Simulation summary

## GeTe₃Y [No. 148]
DFT-r2SCAN results
K0: 16 GPa